According to LAK on r2SCAN geometries, an O atom (bonded to 2 In and 2 Ga; to 2 In and 1 Ga without the defect; 2.70 Å from the defect) at interstitial H (charge -1; as a hydroxyl; nearest metals Ga at 2.4 Å, Ga at 2.6 Å, In at 2.7 Å, Ga at 2.9 Å and In at 2.9 Å) in amorphous indium-gallium oxide (1:2 In:Ga) (remark: such values missed their lab check; a learned potential made the glass; metals trap two of the electrons, and in HSE06 such forms are almost never as stable as charge +1; includes a lasting rearrangement of the glass) has a ¹⁷O NMR quadrupolar coupling parameter C_Q of -4.19 MHz.

According to HSE06 on r2SCAN geometries, an O atom (bonded to 2 In, 1 Ga and 1 Zn; 3.09 Å from the defect) at interstitial H (charge +1; as a hydroxyl; nearest metals Zn at 2.3 Å, Zn at 2.4 Å, Ga at 2.4 Å, Ga at 2.5 Å and In at 3.0 Å) in amorphous In-Ga-Zn oxide (In:Ga:Zn = 2:3:1) (remark: such values missed their lab check; a learned potential made the glass) has a ¹⁷O NMR quadrupolar coupling parameter C_Q of 2.44 MHz.

According to HSE06 on r2SCAN geometries, an O atom (bonded to 1 Ga and 2 Zn; 3.02 Å from the defect) at an O vacancy holding two H (charge +2; as one H on metal and a hydroxyl; the missing O was bonded to 1 Ga and 3 Zn; nearest metals Ga at 1.8 Å, Zn at 1.9 Å, Zn at 2.5 Å, Ga at 3.2 Å and Zn at 3.2 Å) in amorphous gallium-zinc oxide (1:5 Ga:Zn) (remark: such values missed their lab check; a learned potential made the glass) has a ¹⁷O NMR quadrupolar coupling parameter C_Q of 5.68 MHz.

At the HSE06 on r2SCAN geometries level, an O atom (bonded to 3 Ga; 1.56 Å from the defect) at interstitial H (charge +1; as a hydroxyl; nearest metals Ga at 2.4 Å, Zn at 2.5 Å, Zn at 2.5 Å, Ga at 2.6 Å and Ga at 2.8 Å) in amorphous gallium-zinc oxide (5:1 Ga:Zn) (remark: such values missed their lab check; a learned potential made the glass; the sign means little, as η is near 1) shows a ¹⁷O NMR quadrupolar coupling parameter C_Q of -3.95 MHz.

According to LAK on r2SCAN geometries, an O atom (bonded to 2 In and 1 Zn; 3.60 Å from the defect) at interstitial H (charge -1; as a hydroxyl; nearest metals Zn at 2.5 Å, In at 2.8 Å, Zn at 2.9 Å, Zn at 3.1 Å and In at 3.1 Å) in amorphous indium-zinc oxide (1:2 In:Zn) (remark: such values missed their lab check; a learned potential made the glass; it may ionize in a larger cell; metals trap two of the electrons, and in HSE06 such forms are almost never as stable as charge +1) has a ¹⁷O NMR quadrupolar coupling parameter C_Q of 4.42 MHz.

At the DFT-r2SCAN level, an O atom (bonded to 3 Ga; 2.98 Å from the defect) at an O vacancy holding two H (charge +2; as one H on metal and a hydroxyl; the missing O was bonded to 1 In and 2 Ga; nearest metals Ga at 1.8 Å, Ga at 1.9 Å, In at 2.5 Å, Ga at 3.2 Å and Ga at 3.6 Å) in amorphous In-Ga oxide (In:Ga = 1:5) (remark: such values missed their lab check; a learned potential made the glass; the sign means little, as η is near 1) shows a ¹⁷O NMR quadrupolar coupling parameter C_Q of -4.90 MHz and a ηQ of 0.96.

At the DFT-r2SCAN level, an O atom (bonded to 1 In, 1 Ga and 1 Zn at 1.86 to 2.15 Å) in amorphous oxide with a metal composition of In:Ga:Zn = 2:1:1 (defect-free quenched configuration #8) (remark: such values missed their lab check; a learned potential made the glass; the sign means little, as η is near 1) shows a ¹⁷O NMR quadrupolar coupling parameter C_Q of 5.58 MHz and a ηQ of 0.91.

According to DFT-r2SCAN, an O atom (bonded to 3 Ga at 1.87 to 1.90 Å) in am-Ga2O3 (defect-free quenched configuration #7) (remark: such values missed their lab check; a learned potential made the glass) has a ¹⁷O NMR quadrupolar coupling parameter C_Q of 6.50 MHz and a ηQ of 0.36.

At the DFT-r2SCAN level, an O atom (of a hydroxyl; neighbours In at 2.18 Å (which has 6 O), In at 2.29 Å (6 O), In at 2.56 Å (6 O); H at 0.975 Å; 0.97 Å from the defect) at interstitial H (charge +1; as a hydroxyl; nearest metals Zn at 2.5 Å, In at 2.6 Å, In at 2.7 Å, In at 2.9 Å and In at 3.1 Å) in amorphous indium-zinc oxide (5:1 In:Zn) (remark: such values missed their lab check; a learned potential made the glass) shows a ¹⁷O NMR quadrupolar coupling parameter C_Q of -5.77 MHz and a ηQ of 0.35.

At the HSE06 on r2SCAN geometries level, an O atom (bonded to 2 In and 1 Zn at 1.99 to 2.18 Å) in amorphous indium-zinc oxide (2:1 In:Zn) (defect-free quenched configuration #8) (remark: such values missed their lab check; a learned potential made the glass) shows a ¹⁷O NMR quadrupolar coupling parameter C_Q of 3.19 MHz.

At the HSE06 on r2SCAN geometries level, an O atom (bonded to 1 Ga and 2 Zn; 3.46 Å from the defect) at interstitial H (charge -1; as H on metal; nearest metals Ga at 1.5 Å, Zn at 2.8 Å, Zn at 2.9 Å, Ga at 3.1 Å and Ga at 3.2 Å) in amorphous gallium-zinc oxide (1:1 Ga:Zn) (remark: such values missed their lab check; a learned potential made the glass; usually not the lowest form at this charge) shows a ¹⁷O NMR quadrupolar coupling parameter C_Q of 5.60 MHz.

At the HSE06 on r2SCAN geometries level, an O atom (bonded to 1 In and 2 Ga; 3.55 Å from the defect) at interstitial H (charge -1; as a hydroxyl; nearest metals Ga at 2.4 Å, In at 2.5 Å, In at 2.6 Å, In at 2.6 Å and In at 2.9 Å) in amorphous indium-gallium oxide (2:1 In:Ga) (remark: such values missed their lab check; a learned potential made the glass; it may ionize in a larger cell; metals trap two of the electrons, and in HSE06 such forms are almost never as stable as charge +1) shows a ¹⁷O NMR quadrupolar coupling parameter C_Q of 4.81 MHz.

At the LAK on r2SCAN geometries level, an O atom (bonded to 1 Ga and 3 Zn; 2.54 Å from the defect) at an O vacancy (charge 0; the missing O was bonded to 3 Ga; nearest metals Ga at 1.6 Å, Ga at 2.5 Å, Zn at 2.6 Å, Ga at 2.6 Å and Ga at 3.3 Å) in amorphous oxide with a metal composition of In:Ga:Zn = 1:3:2 (remark: such values missed their lab check; a learned potential made the glass) shows a ¹⁷O NMR quadrupolar coupling parameter C_Q of -3.76 MHz.

At the LAK on r2SCAN geometries level, an O atom (bonded to 2 Ga and 2 Zn; to 1 In, 1 Ga and 1 Zn without the defect; 2.92 Å from the defect) at an O vacancy (charge +2; the missing O was bonded to 1 Ga and 2 Zn; nearest metals Zn at 2.0 Å, Ga at 2.4 Å, Zn at 2.7 Å, Zn at 2.8 Å and Ga at 3.3 Å) in amorphous In-Ga-Zn oxide (In:Ga:Zn = 2:1:3) (remark: such values missed their lab check; a learned potential made the glass; includes a lasting rearrangement of the glass; the sign means little, as η is near 1) shows a ¹⁷O NMR quadrupolar coupling parameter C_Q of 2.45 MHz.

According to LAK on r2SCAN geometries, an O atom (bonded to 1 In and 3 Zn; 3.12 Å from the defect) at an O vacancy with one H 2.1 Å away (charge -1; as H on metal; the missing O was bonded to 2 In and 2 Zn; the metals nearest to the vacant site are Zn at 1.7 Å, In at 2.0 Å, Zn at 2.3 Å, In at 2.6 Å and Zn at 2.6 Å) in amorphous indium-zinc oxide (1:3 In:Zn) (remark: such values missed their lab check; a learned potential made the glass; it may ionize in a larger cell; metals trap two of the electrons, and in HSE06 such forms are almost never as stable as charge +1; the sign means little, as η is near 1) has a ¹⁷O NMR quadrupolar coupling parameter C_Q of 2.32 MHz.

At the LAK on r2SCAN geometries level, an O atom (bonded to 3 In and 1 Ga; 2.56 Å from the defect) at interstitial H (charge -1; as a hydroxyl; nearest metals In at 2.6 Å, Zn at 2.8 Å, In at 2.8 Å, In at 2.9 Å and In at 3.0 Å) in amorphous oxide with a metal composition of In:Ga:Zn = 3:1:1 (remark: such values missed their lab check; a learned potential made the glass; it may ionize in a larger cell; metals trap two of the electrons, and in HSE06 such forms are almost never as stable as charge +1; includes a lasting rearrangement of the glass; the sign means little, as η is near 1) shows a ¹⁷O NMR quadrupolar coupling parameter C_Q of -1.37 MHz.

According to LAK on r2SCAN geometries, an O atom (bonded to 3 In and 1 Zn; 3.31 Å from the defect) at an O vacancy holding two H (charge 0; as two H on metals; the missing O was bonded to 2 In and 2 Zn; nearest metals Zn at 2.0 Å, In at 2.1 Å, Zn at 2.5 Å, In at 2.7 Å and In at 3.4 Å) in amorphous indium-zinc oxide (1:1 In:Zn) (remark: such values missed their lab check; a learned potential made the glass; the structure isn't a minimum in HSE06) has a ¹⁷O NMR quadrupolar coupling parameter C_Q of -1.89 MHz.

At the DFT-r2SCAN level, an O atom (bonded to 2 In and 1 Ga; 2.55 Å from the defect) at an O vacancy (charge +2; the missing O was bonded to 1 In and 2 Ga; nearest metals In at 2.2 Å, Ga at 2.4 Å, Ga at 2.8 Å, In at 2.9 Å and In at 3.4 Å) in amorphous indium-gallium oxide (1:1 In:Ga) (remark: such values missed their lab check; a learned potential made the glass; includes a lasting rearrangement of the glass) shows a ¹⁷O NMR quadrupolar coupling parameter C_Q of 5.49 MHz and a ηQ of 0.85.

According to HSE06 on r2SCAN geometries, an O atom (bonded to 3 In and 1 Ga at 1.86 to 2.44 Å) in amorphous oxide with a metal composition of In:Ga:Zn = 4:1:1 (defect-free quenched configuration #7) (remark: such values missed their lab check; a learned potential made the glass) has a ¹⁷O NMR quadrupolar coupling parameter C_Q of -2.73 MHz.

At the HSE06 on r2SCAN geometries level, an O atom (bonded to 2 Ga and 1 Zn; 3.37 Å from the defect) at interstitial H (charge +1; as a hydroxyl; nearest metals Ga at 2.4 Å, Zn at 2.5 Å, In at 2.6 Å, In at 2.8 Å and Zn at 3.4 Å) in amorphous oxide with a metal composition of In:Ga:Zn = 1:4:1 (remark: such values missed their lab check; a learned potential made the glass) shows a ¹⁷O NMR quadrupolar coupling parameter C_Q of 5.96 MHz.

At the DFT-r2SCAN level, an O atom (bonded to 3 Ga and 1 Zn at 1.86 to 2.29 Å) in amorphous In-Ga-Zn oxide (In:Ga:Zn = 1:3:6) (defect-free, quenched sample 5) (remark: such values missed their lab check; a learned potential made the glass) shows a ¹⁷O NMR quadrupolar coupling parameter C_Q of 2.78 MHz and a ηQ of 0.42.

At the DFT-r2SCAN level, an O atom (bonded to 2 In, 1 Ga and 1 Zn; 2.91 Å from the defect) at an O vacancy (charge 0; the missing O was bonded to 1 In, 1 Ga and 1 Zn; nearest metals Ga at 1.6 Å, In at 1.6 Å, Zn at 2.0 Å, In at 3.3 Å and Zn at 3.4 Å) in amorphous oxide with a metal composition of In:Ga:Zn = 2:1:2 (remark: such values missed their lab check; a learned potential made the glass) shows a ¹⁷O NMR quadrupolar coupling parameter C_Q of 2.30 MHz and a ηQ of 0.30.

According to DFT-r2SCAN, an O atom (bonded to 1 In, 1 Ga and 1 Zn; 3.64 Å from the defect) at an O vacancy (charge +2; the missing O was bonded to 2 In and 2 Zn; nearest metals Zn at 2.1 Å, In at 2.2 Å, In at 2.3 Å, Zn at 2.5 Å and Ga at 2.7 Å) in InGaZnO4 quenched into the amorphous state at 3 K ps⁻¹ (remark: such values missed their lab check; a learned potential made the glass; includes a lasting rearrangement of the glass) has a ¹⁷O NMR quadrupolar coupling parameter C_Q of 3.68 MHz and a ηQ of 0.33.

At the LAK on r2SCAN geometries level, an O atom (bonded to 3 In and 1 Ga; 3.04 Å from the defect) at interstitial H (charge +1; as a hydroxyl; nearest metals In at 2.7 Å, In at 2.7 Å, In at 2.8 Å, In at 2.9 Å and In at 3.0 Å) in amorphous indium-gallium oxide (3:1 In:Ga) (remark: such values missed their lab check; a learned potential made the glass; includes a lasting rearrangement of the glass) shows a ¹⁷O NMR quadrupolar coupling parameter C_Q of 3.38 MHz.